Computed values

Formula  Space group  Theory  Magnetization M [Bohr magnetons per atom]
B2 TiCo  -  DFT (r2SCAN)  0.45
YGa3  Pm-3m  DFT (r2SCAN)  0.00
monoclinic H2 Hf1 O3  P2_1/c, #14  DFT (r2SCAN)  0.00
tetragonal Ga3 Zr1  I4/mmm, #139  DFT (r2SCAN)  0.00
rhombohedral Nb1 W9  R-3m, #166  DFT (r2SCAN)  0.00
tetragonal Li4 O5 Te1  I4/m, #87  DFT (r2SCAN)  0.00
tetragonal Bi1 Ga1 O12 Pb3 Ti2 Zr1  P4_2mc, #105  DFT (r2SCAN)  0.00
cubic F3 In1 Mg1  Pm-3m, #221  r²SCAN+rVV10  0.00
tetragonal Ru1 Zr3  P4/mmm, #123  DFT (r2SCAN)  0.00
monoclinic C1 N2 Y6  C2/m, #12  r²SCAN+rVV10  0.00
orthorhombic Al1 C1 Lu1 Tc2  Cmcm, #63  DFT (r2SCAN)  0.00
α-Ta2C  P-3m1, #164  DFT (r2SCAN)  0.00